According to MS-B86bl, the (100) face of YFe4Si2 in P4_2/mnm, #136 (t_film = 3.5 Å) has an average DOS within approximately ±0.2 eV of the Fermi level of 0.650 states/eV per atom and a maximum site-projected spin moment of 2.620 μB.

According to HSE06+D3(BJ), a sheet of WReS3Se in Cm (3 layers) has an average DOS within approximately ±0.2 eV of the Fermi level of 0.342 states/eV per atom.

According to r²SCAN, the (100) face of TiRh5 in Cmmm, #65 (t_film = 5.7 Å) has an average DOS within approximately ±0.2 eV of the Fermi level of 1.381 states/eV per atom.

At the GGA-PBEsol level, the (11-20) face of SrCaRhGa in R3m, #160 (t_film = 10.6 Å) shows an average DOS within approximately ±0.2 eV of the Fermi level of 0.670 states/eV per atom.

At the BEEF-vdW level, a (11-20) surface slab of Ba3Au (thickness ≈ 14 Å, Pd substituted for the outermost Au) shows an average DOS within approximately ±0.2 eV of the Fermi level of 1.242 states/eV per atom.

According to GGA-PBEsol, the (10-11) face of Co4Cu in R-3m, #166 (t_film = 8.5 Å) has an average DOS within approximately ±0.2 eV of the Fermi level of 1.009 states/eV per atom, a spin polarization near EF of -69.26 % and a maximum site-projected spin moment of 1.882 μB.

According to HISS, the (10-10) face of Mg5Zn in R32, #155 (t_film = 7.7 Å) has an average DOS within approximately ±0.2 eV of the Fermi level of 0.362 states/eV per atom.

At the HSE level, a (10-10) surface slab of GdLa2O3 (thickness ≈ 9 Å, indices referred to the ordered cell) shows an average DOS within approximately ±0.2 eV of the Fermi level of 0.253 states/eV per atom, a spin polarization near EF of 8.31 % and a maximum site-projected spin moment of 6.996 μB.

According to MS-B86bl, the (100) surface of ZrGa2Al in I-4m2 (5.8 Å film) has an average DOS within approximately ±0.2 eV of the Fermi level of 0.775 states/eV per atom.

According to r²SCAN, the (100) face of HfAuN in I4/mmm, #139 (t_film = 7.7 Å) (remark: doubtful) has an average DOS within approximately ±0.2 eV of the Fermi level of 0.350 states/eV per atom.

At the r²SCAN level, a (11-20) surface slab of Ca2Mg2Cu (ca. 8 Å thick, in the ordered crystal's own setting, outermost Ca sites occupied by Sr) shows an average DOS within approximately ±0.2 eV of the Fermi level of 0.829 states/eV per atom.

At the GGA-PBEsol level, La2Pd6Zn in P-3m1, #164 shows an average DOS within approximately ±0.2 eV of the Fermi level of 0.252 states/eV per atom, an isotropic shear modulus μ (Hill approximation) of 34.26 GPa, an E_VRH of 94.04 GPa, a C11 of 195.5 GPa, a C12 of 88.01 GPa and a C13 of 96.96 GPa.

At the r²SCAN level, the (100) face of Ti5PtZn2 in I4/mmm, #139 (t_film = 3.8 Å) shows an average DOS within approximately ±0.2 eV of the Fermi level of 1.607 states/eV per atom.

At the r²SCAN level, CaMgAl in P-62m, #189 (remark: doubtful) shows an average DOS within approximately ±0.2 eV of the Fermi level of 0.529 states/eV per atom.

At the OFR2 level, TaPt2 in I4/mmm shows an average DOS within approximately ±0.2 eV of the Fermi level of 0.403 states/eV per atom and an average electron speed at the Fermi level of 5.237 10⁵ m/s.

According to optB86b-vdW, the (100) face of Mg2B in C2/m, #12 (t_film = 10.8 Å) has an average DOS within approximately ±0.2 eV of the Fermi level of 0.302 states/eV per atom.

According to AM05, Sr2NiCuP2 in P-6m2 has an average DOS within approximately ±0.2 eV of the Fermi level of 0.430 states/eV per atom.

At the r2SCAN+D3(BJ)-ATM level, SrPdAgAs2 in P4/nmm, #129 shows an average DOS within approximately ±0.2 eV of the Fermi level of 0.265 states/eV per atom.

According to GGA-PBEsol, V2CoPd in P4/mmm has an average DOS within approximately ±0.2 eV of the Fermi level of 1.121 states/eV per atom, an average electron speed at the Fermi level of 3.174 10⁵ m/s, an isotropic shear modulus μ (Hill approximation) of 95.56 GPa, an E_VRH of 252.5 GPa, a C11 of 430.2 GPa and a C12 of 107.3 GPa.

At the HISS level, the (010) face of Ru4Ni in Immm, #71 (t_film = 7.4 Å) shows an average DOS within approximately ±0.2 eV of the Fermi level of 0.829 states/eV per atom.

According to GGA-PBEsol, a (100) film of Sc2Ni2In (about 7 Å thick (on the ordered crystal's own axes), with Pd for the outermost Ni) has an average DOS within approximately ±0.2 eV of the Fermi level of 0.703 states/eV per atom.

At the MS-PBEl level, Zr2Nb2C3 in C2/m, #12 shows an average DOS within approximately ±0.2 eV of the Fermi level of 0.303 states/eV per atom.

At the r2SCAN+D3(BJ)-ATM+SOC level, the (100) face of HfTi2N2 in Immm, #71 (t_film = 4.6 Å) shows an average DOS within approximately ±0.2 eV of the Fermi level of 0.727 states/eV per atom.

According to r2SCAN+rVV10, BaLa2Se3 in P-3m1, #164 has an average DOS within approximately ±0.2 eV of the Fermi level of 0.432 states/eV per atom.